Calculated properties

| crystal | symmetry | case | method | remark | result |
|---|---|---|---|---|---|
| RhNi3 | No. 59 | - | r2SCAN | - | net moment 0.9 μB/atom |
| MgYAu4Zn2 | R-3m | - | MACE-MPA-0 (machine-learned potential) | - | volume 19 Å³/atom |
| HfZrAuAg | No. 99 | (110)-oriented surface, 7.3 Å slab | HSEsol | - | density of states within about 0.2 eV of the Fermi level 0.591 states/eV per atom |
| TiNbCN | No. 12 | (100)-oriented surface, 8.7 Å slab | r2SCAN | - | surface energy 1.5 J/m2 |
| Sr2ZnO3 | C2/c | (001) surface, 17.7 Å film | r2SCAN | - | ionization energy 4.6 eV |
| RhPd3Ge4 | No. 6 | neutral Ge vacancy (site 2 of 4), periodic cell with 32 atoms | r2SCAN | doubtful: the result may have an error that comes from the set-up or the analysis | mean outward shift of the defect site's first shell of neighbours -0.016 Å |
| NiAgSe3 | No. 12 | (010)-oriented surface, 5.8 Å slab | PBEsol | - | surface energy 0.6 J/m2 |
| Ti5Pt4Pd | No. 123 | neutral Ti vacancy (site 2 of 3), vs. pure elements, 40 atoms/cell | BEEF-vdW | doubtful: it includes the strain energy of another functional's geometry | defect formation energy 1.9 eV |
| Zn2PN3 | Cmc21 | Se substituting for N (next to 1 P), 1 in 18 | PBEsol | - | substitution energy 3.9 eV |
| FeNi2InC | P4/mmm | - | PBEsol | not the ground state | density of states within about 0.4 eV of the Fermi level 0.603 states/eV per atom; spin polarisation near the Fermi level 4.86 %; largest spin moment on one atom 0.970 μB |
| TiMnPd6 | No. 123 | neutral Ti vacancy, periodic cell with 32 atoms | PBEsol+DMFT | - | largest lasting moment of a d shell in the paramagnet 4.140 μB; largest instantaneous moment of a d shell 4.215 μB |
| Pt5Al | No. 189 | (10-10)-oriented surface, 12.4 Å slab | HSE06 | - | work function 5.3 eV |